Calculations on a T-phase (P42/nmc) ZrO$_2$ (101) film with 6 layers of metal ions and vacuum on both sides (bare slab with 1 Ba replacing Zr in the second cation layer and 1 oxygen vacancy per 45 Å² in-plane cell, indices in the 3.6 × 3.6 × 5.2 Å basis) with r2SCAN+rVV10 (remark: this method missed its lab check; includes the doped film's leaving its phase with the dopants in the middle) yield a Ba segregation energy with respect to the film middle (negative = segregation favored) of -0.490 eV per Ba.